Simulation summary

rutile-phase TiO2 containing 2 Sc in place of Ti and 1 vacant O site per 8 formula units, lowest-energy config. found, fully strained (101) epi film on SnO2, SG P1 / r2SCAN+rVV10 (remark: not checked against measurements; the film keeps a shear from its dopants' order) / εin-plane imposed through the basal lattice constant (tensile strain positive): 2.37 % / in-plane epitaxial strain applied through c (positive for tension): 4.79 %
rutile-phase TiO2 containing 2 Sc in place of Ti and 1 vacant O site per 8 formula units, lowest arrangement found, (110) film clamped to the lattice of RuO2, space group Imm2 / PBEsol (remark: not checked against measurements; for one orientation of the dopants; the film keeps a shear from its dopants' order) / εin-plane imposed through the basal lattice constant (tensile strain positive): -3.88 % / in-plane epitaxial strain applied through c (positive for tension): 1.66 %